Computed values

r2SCAN+SOC run on TiAg₂Cu₃Al₄ (Cm), Cd(Ag) defect (13-fold site), 1/6 substitution (remark: doubtful: it includes the strain energy of another functional's geometry) finished: substitution energy = 0.37 eV
DFT-r2SCAN run on Cd₅SSe₄ (Immm), (100)-oriented surface, d_slab = 5.9 Å finished: E_vac − EF = 5.04 eV
DFT-r2SCAN run on beta-molybdenum disilicide (P6₂22), Hf(Mo) defect, 1/9 substitution finished: substitution energy = 0.34 eV
HSE03+SOC run on AuAl (I4/mcm), (101) surface, 10.5 Å film (remark: doubtful: it includes the strain energy of another functional's geometry) finished: surface energy σ = 1.13 J m⁻²